Calculated properties

compound	symmetry	system	method	remark	result
monoclinic ZrO2	P21/c	Ga on Zr's site next to Si on Zr's site, charge -1, atom: O with 1 Si at 1.66 Å, 1 Ga at 2.03 Å and 1 Zr at 2.15 Å, 1.7 Å from the defect	r2SCAN ΔSCF	such values missed their lab check	core-level O 1s binding-energy shift (relative to the same site in the perfect crystal) 0.74 eV; core-level O 1s binding-energy shift (relative to the mean over O's sites in the perfect crystal) 0.51 eV; initial-state part of the O 1s shift (relative to the same site in the perfect crystal) 0.23 eV; final-state (screening) part of the O 1s shift (relative to the same site in the perfect crystal) 0.51 eV
free-standing 4-cation-layer (101̄0) slab of hexagonal P-3m1 La₂O₃	-	orientation referred to a 3.9 Å × 3.9 Å × 6.1 Å cell, 2×1 periodic cell, after adsorption of 2 H₂O per 48 Å² on each face	r2SCAN on r2SCAN+rVV10 geometries	the same calculation in r2SCAN+rVV10 missed its lab check; the bare film is only metastable	energy change from the bare film (per H2O taken up, negative if favorable) -2.179 eV
Zn substituting for In, with H added, near the a-HfO₂/a-In₂O₃ interface	-	d_int = 3.1 Å (in a-In₂O₃, from interface #1)	HISS	one site in one model; its depth differs with its charge; not checked against measurements	binding energy (positive if bound) relative to a free H atom (Fermi level at the CBM of amorphous In2O3) 4.20 eV
the reaction MoOCl3* → MoCl3* + O* on Si-terminated Mo5Si3(110)	-	-	rev-vdW-DF2	the barrier may be far too high, as the path may not begin at the reactant's lowest pose	Mo-O distance in the transition state (breaking bond) 2.36 Å; magnitude of the transition state's imaginary frequency (rigid slab) 103 cm-1; net Bader charge on the adsorbate in the transition state -2.24 e; zero-point correction to the forward barrier -0.03 eV
adsorbed Zr monomer on TiN(111) precovered with one monolayer of O in the positions of the next N atoms	-	-	rev-vdW-DF2	the same calculation in r2SCAN+rVV10 missed its lab check on barriers; an idealized termination	hopping diffusion barrier in the easiest direction 1.143 eV
bare Mo(110)	-	Ti atom (bonded to 4 F, and to Mo of the surface) of intact adsorbed TiF4, coverage 0.89 per nm²	r2SCAN ΔSCF on r2SCAN+rVV10 geometries	its lab check passed, but had no case like this; its calibration, in a metal, may not carry over; less sure for a transition metal in a compound	core-level Ti 2p3/2 binding energy (from the Fermi level, calibrated to one measured line) 455.47 eV
iodine-doped 2H-WS₂ (P63/mmc) at a doping concentration of 2.3×10²¹ cm⁻³ (6.25% of S sites)	-	layered crystal in bulk form, neutral dopant superlattice, r2SCAN+rVV10 cell parameters of the undoped host, SOC excluded	LAK on r2SCAN+rVV10 geometries	not checked against measurements	dopant scattering potential for electrons (rms matrix element times cell volume, between states 1.14 Å⁻¹ apart and 0.01 eV from the band edge) 50 eV Å³
α-quartz GeO2	P3121	Hf on Ge's site, charge +1, spin 1/2, about C1 symmetry, nucleus: Ge with 4 O at 1.73 to 1.76 Å, 3.59 Å from the atom with the most spin	PBEsol on HSE06 geometries	the isotropic part lacks core polarization	isotropic ⁷³Ge hyperfine coupling a 1.39 MHz; axial ⁷³Ge hyperfine coupling b (A∥ = a + 2b) -0.06 MHz
SiO₂ on a 4H-SiC(11̄00) substrate	-	interstitial H (charge +1; 1.3 Å into the amorphous SiO2 from the interface; nearest its centre are H at 0.0 Å, O at 1.0 Å and O at 1.6 Å) in a stack	PBEsol on HSE06 geometries	atoms' shifts narrowly missed their lab check; one small model of the interface	initial-state O 1s binding-energy shift caused by the defect (one atom 1.0 Å from the defect's centre) 2.94 eV; initial-state O 1s binding-energy shift caused by the defect (one atom 1.6 Å from the defect's centre) 1.43 eV; initial-state C 1s binding-energy shift caused by the defect (one atom 2.1 Å from the defect's centre) 1.08 eV; initial-state Si 2p binding-energy shift caused by the defect (one atom 2.3 Å from the defect's centre) 1.33 eV; initial-state Si 2p binding-energy shift caused by the defect (one atom 2.5 Å from the defect's centre) 0.94 eV; initial-state O 1s binding-energy shift caused by the defect (one atom 2.5 Å from the defect's centre) 1.08 eV
H₂ adsorbed on the Cl-precovered (8.8 nm⁻²), Al/Ir-terminated IrAl(110) surface	-	in-plane cell area 1.02 nm²	RPBE//rev-vdW-DF2	the same calculation in rev-vdW-DF2 missed its lab check on clean surfaces; it may split as it lands	change in adsorption energy from the clean surface (positive if weaker) 0.00 eV
zinc-blende InP	F4̄3m, #216	In_P center, charge +3, spin 1/2, about Cs symmetry, nucleus: In with 4 P at 2.54 to 2.61 Å, 5.8 Å from the atom with the most spin, mean of 2 alike	DD-PBE0 on HSE06 geometries	this charge is never the stable one	net spin on the atom (in its Voronoi cell) 0.018 electrons
substitutional Pt on a top-layer Ti site of the Si/Ti-terminated C54 TiSi₂(131) surface	-	indexed with a < b < c	BEEF-vdW on rescaled rev-vdW-DF2 geometries	the same calculation in rev-vdW-DF2 missed its lab check on pure metals	substitution energy (Pt taken from solid Pt, Ti returned to solid Ti) -0.74 eV; segregation energy (from the like site 4.6 Å deep, negative if this site is favored) -1.67 eV
a-InGaZnO (In:Ga:Zn = 5:1:6)	-	O atom (bonded to 1 In, 1 Ga and 2 Zn; 3.65 Å from the defect) at interstitial H (charge +1; as a hydroxyl; nearest metals Zn at 2.4 Å, In at 2.5 Å, In at 2.6 Å, In at 2.7 Å and In at 3.0 Å)	LAK on r2SCAN geometries	such values missed their lab check; a learned potential made the glass; the structure isn't a minimum in HSE06	quadrupole coupling C_Q of ¹⁷O -1.70 MHz
WZ Al₀.₆₇Sc₀.₃₃N(0001) between (0001)-oriented cobalt plates with no voltage across them	-	abrupt-interface single-domain model, film of 8 cation layers, zigzag-chain ordering of the minority cation, hcp Co coherently strained to the film	PBEsol with a finer k-mesh on r2SCAN+rVV10 geometries	the same calculation in HSE06 missed its lab check; an electrode reconstructed	electron barrier (interface that the polarization points away from) 1.20 eV; electron barrier (interface that the polarization points toward) 1.29 eV; hole barrier (interface that the polarization points away from) 1.62 eV; hole barrier (interface that the polarization points toward) 1.53 eV
a-InGaZnO (In:Ga:Zn = 1:1:2)	-	Ga atom (bonded to 4 O; to 5 O without the defect; 2.81 Å from the defect) at interstitial H (charge -1; as a hydroxyl; nearest metals Zn at 2.5 Å, Ga at 2.5 Å, Zn at 2.6 Å, Ga at 2.7 Å and Zn at 2.8 Å)	r2SCAN	such values missed their lab check; a learned potential made the glass; metals trap two of the electrons, and in HSE06 such forms are almost never as stable as charge +1; includes a lasting rearrangement of the glass	quadrupole coupling C_Q of ⁷¹Ga 20.1 MHz; field-gradient asymmetry η 0.61
wurtzite GaN	P63mc	As on N's site next to B on Ga's site, charge +1, spin 1/2, about Cs symmetry, nucleus: Ga with 3 N at 1.92 to 1.93 Å and 1 As at 2.31 Å, 2.31 Å from the atom with the most spin	PBEsol on HSE06 geometries	the isotropic part lacks core polarization	isotropic ⁶⁹Ga hyperfine coupling a -26.9 MHz; axial ⁶⁹Ga hyperfine coupling b (A∥ = a + 2b) 3.87 MHz
reaction W(CH₃)₆* → W(CH₃)₅* + CH₃* on Si-terminated tetragonal WSi₂(112) precovered with 6.4 Cl per nm²	-	in-plane cell area 1.24 nm²	harmonic transition-state theory on rev-vdW-DF2	this method missed its lab check on clean surfaces' barriers; the surface itself rearranges; an adsorbed state may be short-lived; only a state on top of the layer, and a chemisorbed one may have been missed; the layer has a lower arrangement that the search missed; the layer rearranges into a higher form than its reference, and a lower one may exist; may include a further rebuilding of the surface; no saddle, as the path falls straight to the products; may be too fast, as any rise to the separated fragments isn't counted; further bonds break past the saddle	log10 of the forward rate constant in s⁻¹ (200 °C) 11.0; log10 of the forward rate constant in s⁻¹ (300 °C) 11.0; log10 of the forward rate constant in s⁻¹ (400 °C) 11.1
β-Si₃N₄	-	(Ge_Si–C_Si) defect complex, spin magnetic moments of 0 and 1 μB in charge states -2 and -3, respectively, metastable in charge state -2	HISS	one charge is never the lowest (negative U); this method missed its lab check	transition level above valence band (-2/-3) 5.75 eV; transition level below conduction band (-2/-3) 0.87 eV
hydroxylated anatase TiO₂ (001) facet with 4.7 singly coordinated OH groups per nm²	-	N atom (in H3N2; bonded to 2 H and N, and to Ti of the surface; accepting an H bond from O) of the adsorbed product of the step OH* + N2H4 → NHNH2* + H2O, surface concentration Γ = 0.78 nm⁻²	r2SCAN ΔSCF on r2SCAN+rVV10 geometries	the real surface's full reconstruction is left out; the product may have lower forms	core-level N 1s binding energy (from the vacuum level of the adsorbate-free surface, calibrated to one measured line) 406.29 eV
isolated Ti adatom on Au(111) under 3% biaxial tensile strain	-	-	transition-state theory on r2SCAN+rVV10	not checked against measurements; the adatom is metastable, as it's lower once it enters or rearranges the surface; functionals disagree on its spin; the prefactor is assumed, and may be tenfold off; only a scale, as the barrier is under 3 kT	rate per path of exchange with a surface atom (100 °C) 2.9e+11 s⁻¹; rate per path of exchange with a surface atom (250 °C) 6.2e+11 s⁻¹; rate per path of exchange with a surface atom (400 °C) 9.5e+11 s⁻¹
cleavage of the Si–Ge bond by aqueous HF₂⁻ in the Si(GeH₃)(OH)₂-GeH₃ cluster model of SiGe	-	1 extra explicit H2O, etchant concentration 1 mol/L, stepwise via adduct	ωB97M-V/SMD//B3LYP-D4	this method missed its lab check; with so few waters the barrier may be far off; ωB97M-V's barriers for Ge and SiGe are far above those from measured etch rates	gas-phase electronic part of the Gibbs energy barrier at 25 °C -106.1 kJ/mol; continuum solvation part of the Gibbs energy barrier at 25 °C 90.2 kJ/mol; zero-point part of the Gibbs energy barrier at 25 °C 9.9 kJ/mol; thermal enthalpy part of the Gibbs energy barrier at 25 °C -1.4 kJ/mol; entropic (-TΔS) part of the Gibbs energy barrier at 25 °C 52.5 kJ/mol
crystalline Bi(O₂CCF₃)₃	-	molecules joined by long bonds, space group P21/c, 4 formula units per primitive cell	r2SCAN-D4//rev-vdW-DF2	the same calculation in rev-vdW-DF2 missed its lab check on differences between like compounds	static sublimation energy (no vibrations) 165.5 kJ/mol; sublimation enthalpy at 298 K 159.9 kJ/mol; D4 dispersion part of the static sublimation energy 59.9 kJ/mol
cubic SrTiO3 (Pm-3m) with H on 4.17% of the O sites (2.1×10²¹ cm⁻³)	-	periodic array of neutral dopants, at the undoped r2SCAN lattice, no spin-orbit coupling	HSE06 on r2SCAN geometries	this method missed its lab check	Fermi level above the valence band edge 3.770 eV; optical effective mass of the electrons 0.874 m_e; unscreened plasma energy 1.82 eV
indium substituting for hafnium near the interface of amorphous HfO₂ on amorphous InGaZn₄O₇	-	z = 1.1 Å into a-HfO₂ (z = 0 at interface 2), bonding neighbors: 6 O	HSE06	one site in one model; a metastable level; involves a charge at which the stack's own anions bond to each other; this method missed its lab check; includes rebonding	mass-weighted displacement ΔQ between the charge states (+1/0) 5.6 amu^½ Å
crystalline FeMn₂(CO)₁₄	-	molecular crystal in the C2/m structure, primitive cell of 2 formula units	PBE0-D4//rev-vdW-DF2	the same calculation in rev-vdW-DF2 missed its lab check on differences between like compounds; melting and decomposition are ignored; this method overstates metal-organics' vapor pressures, on average over tenfold	log10 of the vapor pressure in Pa (25 °C) -2.2; log10 of the vapor pressure in Pa (75 °C) 0.6; log10 of the vapor pressure in Pa (125 °C) 2.6; sublimation temperature at a vapor pressure of 1 Torr 384 K
bare θ-TaN(0001), ending in Ta	-	surface Ta atom (bonded to 3 N, and to O of the adsorbate; level with the adsorbate-free surface's top heavy atom; one of 2 alike) beside reacted HCOOH (split into CH2O (on Ta) and O (on Ta)), surface concentration Γ = 1.12 nm⁻²	r2SCAN on r2SCAN+rVV10 geometries	the surface is metastable, as it has a lower form; other products may be lower	Bader charge of Ta (ground state) 1.15 e; Bader charge of Ta (with the core hole, counting its charge) 0.55 e
amorphous InGaZnO₄ (a-InGaZnO₄)	-	Ga atom (bonded to 4 O; 3.07 Å from the defect) at an O vacancy with one H 2.3 Å away (charge +1; as H on metal; the missing O was bonded to 1 In, 1 Ga and 2 Zn; the metals nearest to the vacant site are Ga at 2.0 Å, Zn at 2.2 Å, Zn at 2.4 Å, In at 3.0 Å and Ga at 3.1 Å)	r2SCAN	not checked against measurements; a learned potential made the glass; without the cell's charged background, about 0.2 eV higher per unit of positive charge; with the core hole its sign may differ	initial-state Ga 1s binding-energy shift (relative to its element's mean in the defect-free film) 0.20 eV; initial-state Ga 1s binding-energy shift (relative to the same atom without the defect) 0.20 eV
SnO2	P42/mnm	cleavage on the (100) plane, rutile-type structure, cut between atomic planes 0.53 Å apart, with O outermost on both sides	PBEsol on rescaled r2SCAN geometries	not checked against measurements	relaxed work of separation (both faces together, in the 1×1 cell) 2.54 J/m²; rigid work of separation (both faces together, unrelaxed) 3.13 J/m²; peak traction (in rigid separation, estimated at r2SCAN's peak opening) 24.8 GPa
wurtzite ZnO	P63mc	Ag on Zn's site next to a vacancy of O, net spin 0 μB at charge +1 and 1 μB at charge 0	HSE06	one charge is never the lowest (negative U); such values missed their lab check	relaxation energy (charge +1, from the geometry of charge 0) 0.99 eV; Huang Rhys factor (charge +1, from the geometry of charge 0) 70; effective phonon energy (charge +1, along the +1/0 configuration coordinate) 12 meV; effective phonon energy (charge 0, along the +1/0 configuration coordinate) 17 meV; emission width at 0 K (hole capture at charge 0) 0.36 eV
Cl_O in amorphous Ga-Zn oxide (Ga:Zn = 1:1)	-	site average	DD-PBE0	a learned potential made the glass; not checked against measurements	Fermi level, counted upwards from the conduction band minimum, at which the ion takes two electrons and parts into a neutral O vacancy and a distant ion (charge +1) -0.46 eV
reaction SiH3CH3* → CH3* + SiH3* on Si-terminated tetragonal MoSi2(112) precovered with 6.5 CH3 per nm²	-	in-plane cell area 1.24 nm²	rev-vdW-DF2	this method missed its lab check on clean surfaces' barriers; the surface itself rearranges; the layer rearranges into a higher form than its reference, and a lower one may exist; the layer has a lower arrangement that the search missed; the barrier may be far too high, as the path may not begin at the reactant's lowest pose; counts from the reactant's rearranged layer; the top may be too high, as its layer is in a higher form than the reactant's; may include a further rebuilding of the surface	reverse activation barrier from the separately adsorbed products 2.22 eV
α-cristobalite SiO₂(101) slab bearing 4.9 single silanols (≡Si-OH) per square nanometer of surface	-	band of the Al-O stretch of OH bonded to Al and Hf (mixed with the Hf-O stretch of OH bonded to Al and Hf; Hf-O stretch of OH bonded to Hf and Si; one mode per cell) at the reacting site after the step Hf-O-H* + AlMe3 → Hf-O-AlMe2* + CH4 (earlier: HfCl4 binds at O-H and loses Cl as HCl, then H2O replaces the grafted group's Cl with OH, releasing HCl (three times)), in-plane cell area of 1.6 nm²	r2SCAN+rVV10	the product may have lower forms	mean length of the stretching bonds 1.907 Å; Cartesian force constant between the bond's two atoms (along the bond) 5.8 eV/Å²